DFT results

DFT-LDA run on Na₂PbI₄ [#65] finished: mean atomic volume = 35.1 Å³/atom
DFT-LDA run on HfMoS₃Te [#156], lattice parameters set to TiMoS₃Te values finished: N(E) within ~0.2 eV of EF = 0.303 states/eV per atom
DFT (r2SCAN) run on Ag₂Te₂Se [#12], strained +1.2% in shear between [100] and [010] finished: lowest ω_opt(Γ) (< 0 if imaginary) = 42.21 cm-1
DFT (r2SCAN) run on Co₂Al₂Si [#164], [0001] axis strained uniaxially by +2% finished: unit-cell parameter a = 3.845 Å, lattice parameter c = 5.004 Å, density = 5.181 g cm⁻³, ⟨dNN⟩ = 2.380 Å, minimum distance from Al to its nearest neighbors = 2.464 Å, maximum first-shell Al–neighbour separation r_max = 2.842 Å
HSE03 run on Sr₂AlAsO₆ [#225], [111] axis strained uniaxially by -1% finished: calculated min. direct gap = 3.055 eV
hybrid DFT (HSE06) run on Al4NP2As [Cm] finished: calculated min. direct gap = 1.104 eV, orientationally averaged effective hole mass (harmonic average) = 0.458 mₑ
DFT (PBEsol) run on Mg₃YPd₄ [#123] finished: ΔEf = -0.73 eV atom⁻¹
DFT (PBEsol) run on CaC₂N₂Se₂ [#15], [010] axis strained uniaxially by +1.2% finished: calculated band gap Eg = 2.82 eV
SevenNet-l3i5 (machine-learned potential) run on AgCu₂SbS₄ [#121] (remark: without LO-TO splitting) finished: highest optical phonon frequency at Γ = 318 cm-1
hybrid DFT (HSE06) run on SnPb₂CGe₂ [#119] finished: mean atomic volume = 26.0 Å³/atom
DFT (PBEsol) run on ScIn₂N₃ [#44] (remark: doubtful) finished: ε(0) = 12.6
MS1 run on CaSb₂TiO₆ [#146] finished: mean atomic volume = 15.5 Å³/atom
hybrid DFT (HSE06) run on Ag3SbS2Te2 [C2] finished: ΔEf = -0.14 eV atom⁻¹
HISS+SOC run on TiTa₂Nb₅ [#139] finished: calculated band gap Eg = 0.00 eV
MS-PBEl run on D019 Ti₃In finished: mean atomic volume = 18.1 Å³/atom
DFT (PBEsol) run on CsZnTlCl₄ [#107] (remark: without LO-TO splitting) finished: highest optical phonon frequency at Γ = 247 cm-1